First-principles data

r²SCAN predicts that Cs2TaF7 in C2/c has an energy above hull of 27 meV/atom, a cohesive energy of 4.99 eV/atom, a density of 5.12 g/cm³ and a formation energy with spin-orbit coupling of -3.445 eV/atom.
r2SCAN+rVV10 gives Y5GeTe5 in C2/m a plasma frequency of 2.61 eV, a rms Fermi velocity of 5.96 ×10⁵ m/s, a resistivity times mean free path of 43.7 ×10⁻¹⁶ Ω m², a lowest plasma frequency of 2.41 eV, a highest plasma frequency of 2.95 eV and a resistivity times mean free path along best axis of 35.4 ×10⁻¹⁶ Ω m².